Compound & Space group & Functional & Calculated band gap Eg [eV] \\
\hline
Al2BP2As & P3m1 & B3LYP & 2.5 \\